DFT results

Ba3Mg2Au4Zn2 (P-3m1) was studied in DFT-r2SCAN, where its calculated E$_{gap}$ equals 0.0 eV.

the Tm-Bi compound Tm$_{5}$Bi$_{3}$ (Pnma) was studied in r2SCAN+rVV10 (remark: 4f levels left out), where its bandgap calculated with spin–orbit coupling (SOC) equals 0.00 eV.

Within DFT-r2SCAN, LiPbP$_{3}$O$_{9}$ (P$\bar{1}$) is found to have a dE_g/dP of -5.1 meV/GPa, a calculated volumetric deformation potential of the energy gap of 0.22 eV, a calculated slope of the minimum direct gap vs. ln(V/V$_{0}$) of 0.35 eV and a modulus of hydrostatic compression of 42.5 GPa.

Within DFT-r2SCAN, the Zr-Ti-Co-Pd compound ZrTiCoPd (P4mm) is found to have an E$_{form}$ of -0.5 eV per atom.

Within DFT-r2SCAN, the Mg-Ga compound MgGa$_{4}$ (Imma) is found to have a volume of 18 A^3/atom.

Within r2SCAN+rVV10, Rb3PtP2 (C2/c) is found to have an occupation n_4p per Rb atom of 6.0, a DOS-weighted average of E − E$_{F}$ over occupied Rb 4p states of -12.71 eV, an occupation n_5d per Pt atom of 9.2, a DOS-weighted average of E − E$_{F}$ over occupied Pt 5d states of -2.82 eV, an occupation n_3p per P atom of 4.0 and a DOS-weighted average of E − E$_{F}$ over occupied P 3p states of -2.98 eV.

Sr10Si10O (Immm) was studied in DFT-r2SCAN, where its density of states at the Fermi energy equals 0.28 per eV per atom.

Tl2BaSnTe4 (I-42m) was studied in r2SCAN+rVV10, where its conduction-band effective mass equals 0.73 m_0.

Within DFT-r2SCAN, Gd2S3 (Pnma) is found to have a highest spin moment in any atom-centred sphere of 6.98 Bohr magnetons and an energy change from the most favourable altermagnetic order to the most favourable competing order of -0.8 meV per magnetic atom.

the Mn-Pd-Au compound Mn$_{3}$Pd$_{2}$Au$_{3}$ (P$\bar{6}$2m) was studied in DFT-r2SCAN, where its occupation n_3d per Mn atom equals 5.4, its DOS-weighted average of E − E$_{F}$ over occupied Mn 3d states equals -3.50 eV, its occupation n_4d per Pd atom equals 9.4, its DOS-weighted average of E − E$_{F}$ over occupied Pd 4d states equals -3.39 eV, its occupation n_5d per Au atom equals 9.7 and its DOS-weighted average of E − E$_{F}$ over occupied Au 5d states equals -4.73 eV.

K$_{2}$Rh$_{2}$GeO$_{6}$ (C2/m) was studied in DFT-HSE06, where its calculated E$_{gap}$ equals 3.9 eV.

Sr$_{6}$AsN$_{2}$Cl$_{3}$ (C2/m) was studied in r2SCAN+rVV10, where its conduction-band effective mass equals 0.59 m_0.

Ba2Pd12Bi7 (P-3) was studied in DFT-r2SCAN, where its density of states at the Fermi energy equals 0.51 per eV per atom.

RaScAtO$_{6}$ (P312) was studied in DFT-HSE06, where its calculated E$_{gap}$ equals 2.6 eV.

Within DFT-r2SCAN, tantalum vanadium silicide (Ta$_{4}$V$_{2}$Si$_{5}$) (Ibam) is found to have an E$_{form}$ of -0.6 eV per atom.

BaLaAlS4 (P21/m) was studied in DFT-r2SCAN, where its r2SCAN band gap without spin-orbit coupling equals 2.14 eV.

HfCuGe (I4/mmm) was studied in DFT-r2SCAN, where its DOS at E$_{F}$ with SOC equals 0.24 per eV per atom.

Within DFT-r2SCAN, the Mg-Ir-Al compound Mg$_{2}$Ir$_{2}$Al (P4/mbm) is found to have an imaginary part of the interband dielectric function at 0.5 eV of 0.09, an imaginary part of the interband dielectric function at 0.75 eV of 1.7, an imaginary part of the interband dielectric function at 1 eV of 6.4, an imaginary part of the interband dielectric function at 1.25 eV of 7.4, an imaginary part of the interband dielectric function at 1.5 eV of 7.7 and an imaginary part of the interband dielectric function at 2 eV of 19.

V$_{4}$GaC$_{2}$Sb (P$\bar{6}$m2) was studied in DFT-r2SCAN, where its C$_{11}$ equals 282 GPa, its C$_{12}$ equals 101 GPa, its C$_{13}$ equals 107 GPa, its C$_{33}$ equals 260 GPa and its C$_{44}$ equals 60.2 GPa.

rubidium scandium oxide (RbSc$_{3}$O$_{5}$) (Pnma) was studied in DFT-r2SCAN, where its b-axis hole effective mass equals 2.9 m_0, its hole eff. mass (c direction) equals 4.5 m_0 and its hole effective mass along a equals 9.9 m_0.

TlLaO (P4/nmm) was studied in DFT-r2SCAN, where its E$_{form}$ equals -2.3 eV per atom.

Within r2SCAN+rVV10, Ca$_{3}$PBr$_{3}$ (I4$_{1}$32) is found to have an average net Bader charge per Ca atom of 1.49 e, an average net Bader charge per P atom of -2.03 e and an average net Bader charge per Br atom of -0.82 e.

Within DFT-r2SCAN, cobalt zinc carbide (Co$_{2}$ZnC) (R$\bar{3}$m) is found to have an E$_{form}$ of 0.2 eV per atom.

Within DFT-r2SCAN, CdTaSbO6 (P-31c) is found to have a V$_{zz}$ at the Cd nucleus of 0.77 ×10²¹ V/m², an asymmetry parameter η of the Cd EFG tensor of 0.00, a V$_{zz}$ at the Ta nucleus of 17.9 ×10²¹ V/m², an asymmetry parameter η of the Ta EFG tensor of 0.00, a Ta quadrupolar coupling constant C$_{Q}$ (absolute value) of 1373 MHz and a highest pure quadrupole resonance frequency of tantalum of 294 MHz.